Within r2SCAN, Sc3OsC4 in Immm is found to have a shear modulus of 128 GPa and a Young's modulus of 318 GPa.

Li2SnSe3 in #9 was studied in r2SCANh, where its formation energy equals -0.99 eV/atom.